DFT results

| Crystal | Space group | Method | Result | experiment |
|---|---|---|---|---|
| hexagonal ordered TlW₁.₅Mo₁.₅Te₃ | P6̄ | r²SCAN | shear modulus 21 GPa; Young's modulus 53 GPa | - |
| Lu7Ru2Te2 | Imm2 | r²SCAN | shear modulus 35 GPa; Young's modulus 92 GPa | - |
| orthorhombic Gd₂AgAu₂ | Immm | r²SCAN | shear modulus 27 GPa; Young's modulus 73 GPa | - |
| γ-LiBO₂ | - | r²SCAN | shear modulus 121 GPa; Young's modulus 293 GPa | - |
| monoclinic Cs₂TlBiCl₆ | P2₁/c | r2SCAN+rVV10 | shear modulus 8 GPa; Young's modulus 21 GPa | - |
| WC-type VN | P-6m2 | r²SCAN | shear modulus 279 GPa; Young's modulus 664 GPa | VN (Fm-3m): shear modulus 159 GPa (isotropic average); VN (NaCl type, Fm-3m): Young's modulus 357 GPa |
| trigonal HgB₂O₃F | P3̄ | r2SCAN+rVV10 | shear modulus 35 GPa; Young's modulus 90 GPa | - |
| orthorhombic WReB | Fmmm | r²SCAN | shear modulus 173.9 GPa; Young's modulus 452 GPa | - |
| Sr2Cr(BO3)2 | C2/m | r2SCAN+rVV10 | shear modulus 43 GPa | - |
| hexagonal CaNi₄B | P6/mmm | PBE | shear modulus 61 GPa; Young's modulus 159 GPa | - |
| WIr5P | P4/mmm | r²SCAN | shear modulus 172.9 GPa; Young's modulus 442 GPa | - |
| LaRuRhP2 | P4/nmm | r²SCAN | shear modulus 49 GPa; Young's modulus 130 GPa | - |
| rhombohedral Li₃Ta₂S₄Cl | R3̄m | r²SCAN | shear modulus 56.9 GPa; Young's modulus 138 GPa | - |
| NaCl-type GdP | - | r²SCAN | shear modulus 61 GPa; Young's modulus 148 GPa | - |
| tetragonal SrOs₂B₂ | I4/mmm | r²SCAN | shear modulus 47 GPa; Young's modulus 124 GPa | - |
| tetragonal PrCo₂Ge₂ | I4/mmm | PBE | shear modulus 59.7 GPa; Young's modulus 152 GPa | - |
| monoclinic HgB₂O₃F₂ | Cm | r2SCAN+rVV10 | shear modulus 37.2 GPa; Young's modulus 90.6 GPa | - |
| tetragonal Re₆BeB₂ | I4/mcm | r²SCAN | shear modulus 171 GPa; Young's modulus 445 GPa | - |
| L21 Ru₂CrGe | - | r²SCAN | shear modulus 148 GPa; Young's modulus 372 GPa | - |
| V2BeP | Pmn21 | r²SCAN | shear modulus 142 GPa; Young's modulus 346 GPa | - |
| Cu3Au3Ge | R-3m | r²SCAN | shear modulus 32 GPa; Young's modulus 88 GPa | - |
| tetragonal Yb₄ScAlSi₄ | P4/m | r²SCAN | shear modulus 56.2 GPa; Young's modulus 133 GPa | - |
| Tm5Ag12In3 | R-3m | PBE | shear modulus 16.7 GPa; Young's modulus 47 GPa | - |
| KB2O3F | P321 | r²SCAN | shear modulus 37 GPa; Young's modulus 91 GPa | - |